DFT results

Calculations on an O atom (bonded to 1 In, 1 Ga and 1 Zn; 2.63 Å from the defect) at an O vacancy holding two H (charge +2; as one H on metal and a hydroxyl; the missing O was bonded to 2 In and 1 Ga; nearest metals Ga at 1.7 Å, In at 2.0 Å, In at 2.3 Å, In at 3.6 Å and Zn at 4.6 Å) in amorphous InGaZnO4 of low density (4.75 g/cm³) with LAK on r2SCAN geometries (remark: such values missed their lab check; a learned potential made the glass) yield an electric quadrupole coupling constant C_Q of the O-17 nucleus of -3.44 MHz.